Computed values

- MgO8Cl2 [P2_1/c, no. 14]: LDA calculated largest energy gap near the Fermi level 5.553 eV, calculated occupied-unoccupied gap 5.553 eV
- Al6P5As [C222, no. 21], N replacing As (N_As), 1/6 substitution: r2SCANh calculated largest energy gap near the Fermi level 2.284 eV, calculated occupied-unoccupied gap 2.284 eV
- Li2CaPbCl6 [R3], Mg substituting for Li (site 2 of 2), 1 in 8: CAM-B3LYP calculated largest energy gap near the Fermi level 4.020 eV, calculated occupied-unoccupied gap 4.004 eV, cell spin magnetic moment 1 μB, maximum atom-resolved spin moment 0.382 μB
- In2Al3N5 [C2, no. 5], Mg replacing Al (Mg_Al) (site 1 of 2), 1/9 substitution: r2SCAN calculated largest energy gap near the Fermi level 1.964 eV, calculated occupied-unoccupied gap 0.000 eV
- GaAl6N7 [Imm2, no. 44], C replacing N (C_N) (site 1 of 4), 7.14% C substitution: HSE06 calculated largest energy gap near the Fermi level 1.900 eV, calculated occupied-unoccupied gap 1.300 eV, cell spin magnetic moment 1 μB, maximum atom-resolved spin moment 0.343 μB
- Hf3ZrO8 [C2/m, no. 12]: HSE06 calculated largest energy gap near the Fermi level 5.476 eV, calculated occupied-unoccupied gap 5.476 eV
- Si8C7Ge [F-43m], neutral C interstitial, 64-atom cell: N12-SX calculated largest energy gap near the Fermi level 0.232 eV, calculated occupied-unoccupied gap 0.232 eV, cell spin magnetic moment 2 μB, maximum atom-resolved spin moment 0.400 μB
- Mg2ZrTiN4 [P2/m, no. 10], Nb replacing Zr (Nb_Zr), 1/4 substitution: HSE06 calculated largest energy gap near the Fermi level 1.304 eV, calculated occupied-unoccupied gap 0.000 eV
- Ag3PSe4 [Pmn2_1, no. 31], Cu replacing P (Cu_P), 1/4 substitution: PBEsol calculated largest energy gap near the Fermi level 0.335 eV, calculated occupied-unoccupied gap 0.000 eV
- Cs2CdNiF6 [Fm-3m], Zn substituting for Cd, 1 in 4: evGW@r2SCAN (remark: not the ground state) calculated largest energy gap near the Fermi level 7.241 eV, calculated occupied-unoccupied gap 7.241 eV
- MgTl2SnS4 [I-42m, no. 121], neutral native S interstitial (S_i), 32 atoms/cell: HSE12s+SOC calculated largest energy gap near the Fermi level 1.375 eV, calculated occupied-unoccupied gap 1.375 eV
- MoO2Cl2, F replacing O (F_O) (site 2 of 2) in a sheet, 1/8 substitution: PBEsol (remark: doubtful) calculated largest energy gap near the Fermi level 1.600 eV